yttrium platinum phosphide (YPtP) in P-6m2 | DFT-r2SCAN | bulk modulus: 139 GPa
intermetallic Pt₅Cu in P-6m2 | EAM (force field) | bulk modulus: 229 GPa
ZnAl₂GeO₆ in R3 | DFT-PBEsol | bulk modulus: 218 GPa
sodium molybdenum tungsten selenide (NaMoW₂Se₃) in P2₁/m | SevenNet-0 (machine-learned potential) | bulk modulus: 34 GPa
intermetallic TiNi₆Pb in P4/mmm | DFT-r2SCAN | bulk modulus: 184 GPa
Hg3ZnTe4 in Amm2 | Stillinger-Weber (force field) | bulk modulus: 45 GPa
C20H12F2N4O4 in Cc | rVV10 | bulk modulus: 15 GPa
intermetallic Ag₄Al in R-3m | DFT-r2SCAN | bulk modulus: 104 GPa
Cu2PbGeS2Se2 in C2 | MACE-MPA-0 (machine-learned potential) | bulk modulus: 44 GPa
LaZn₂Si₂N in P4/mmm | MACE-MPA-0 (machine-learned potential) | bulk modulus: 111 GPa
MnGeO₄ in C2/m | r2SCAN+rVV10 | bulk modulus: 82 GPa
cesium thallium aluminum chloride (Cs₂TlAlCl₆) in Fm-3m, in the Cs₂TlRhCl₆ lattice | vdW-DF2 | bulk modulus: 30 GPa
sodium indium tin fluoride (NaInSnF₆) in P312 | PET-OMat-S (machine-learned potential) | bulk modulus: 20 GPa
copper silicide (Cu₅Si) in C2/m | PET-MAD-S 1.6 (machine-learned potential) | bulk modulus: 140 GPa
In₄Al₂NAs₅ in P3m1 | DFT-r2SCAN | bulk modulus: 68 GPa
intermetallic Ag₆Co in R-3 | DFT-PBEsol | bulk modulus: 127 GPa